DFT results

α-AgGaO2 (space group R-3m); M05-2X; calculated minimum vertical band gap: 7.339 eV [expt.: AgGaO2 (β, cristobalite structure, Pna21): band gap = 2.18 eV]
LiSr2AgO4 (space group P4/mmm), -1.5% uniaxial strain along [001]; r2SCAN; lowest zone-center optical phonon frequency (negative if imaginary): 108.0 1/cm
RbK2NaCl4 (space group P2/m); LDA; E_form: -2.0 eV atom⁻¹
Pb3Hg5S6Se2 (space group P3m1), on the lattice of Cd3Hg5S6Se2; r2SCAN (remark: without LO-TO splitting); top zone-centre optical mode: 306 1/cm
MnCoNi4 (space group Pmm2), at 5 GPa; r2SCAN; lowest zone-center optical phonon frequency (negative if imaginary): 102.9 1/cm
LaScOTe2 (space group P4/nmm); MACE-MPA-0 (machine-learned potential); θ_D from elastic constants: 239.5 K
Ga2PSb (space group C2/m); HSE06; N(E) within ~0.2 eV of E_F: 0.368 states/eV per atom; average band velocity magnitude at E_F: 10.00 10⁵ m/s
W3VSi2C6 (space group P3m1), at 2.5 GPa; PBEsol; lowest zone-center optical phonon frequency (negative if imaginary): 29.49 1/cm